ordered Mg0.375Zn0.625S0.125Se0.875 (space group Pm, #6), +3% equibiaxial strain in (010) by PBE0@PBE => theoretical electronic band gap 2.92 eV